Q: What does PBE give for the (11-20) surface of 2H-CuInO2 (P63/mmc) (5.0 Å film)?
A: The E_vac − E_CBM is 4.39 eV.

Q: What does HSE06@PBE give for a (1 1 0) slab of zincblende SiSn (4.3 Å film, hydrogen-capped)?
A: The E_vac − E_CBM is 2.80 eV.

Task: estimate the PBE0@PBE result for a (11-20) slab of trigonal ZnSiN2 (P3m1, #156) (6.1 Å film).
Answer: E_vac − E_CBM 3.38 eV

Q: What does r2SCAN+rVV10 give for a two-dimensional structure of GeAs?
A: The E_vac − E_CBM is 3.70 eV.

Q: What does PBE+D3 give for a two-dimensional structure of monoclinic Bi3SbSeTe5 (Pm, #6) (2 layers) (remark: doubtful)?
A: The E_vac − E_CBM is 3.62 eV.

Task: estimate the HSE06 result for a (10-10) slab of cinnabar (HgS) (11.9 Å film).
Answer: E_vac − E_CBM 4.02 eV

Q: What does PBEsol give for P substituting for Se in a sheet of In2SeS (1 in 9) (remark: doubtful)?
A: The E_vac − E_CBM is 5.71 eV.

Q: What does LDA give for the (001) surface of BaAg2TiSe4 (I222) (12.6 Å film)?
A: The E_vac − E_CBM is 4.60 eV.